Computed values

We ran DFT-PBE on ordered CoCuAl0.5Ga0.5As (Pm) ((100) in-plane biaxial strain of -1.2%) and found that its average DOS within approximately ±0.2 eV of the Fermi level is 0.417 states/eV per atom, its energy difference ΔE with respect to the unstrained lattice is 2.029 meV per atom and its half-trace of the in-plane stress tensor (compression negative) is -1.795 GPa.